PBEsol on HSE06 geometries run on Ge(111)–GeO2 interface, model's 14 Ge atoms bonded to three Ge and one O in the Ge in a stack (remark: atoms' shifts narrowly missed their lab check; one small model of the interface) finished: avg. initial-state Ge 2p CLS vs. mean BE of interior Ge = 0.08 eV, lowest value of the initial-state Ge 2p core-level shift (CLS) with the mean line inside the Ge taken as zero = -0.03 eV, maximum initial-state Ge 2p core-level shift relative to the mean line inside the Ge = 0.24 eV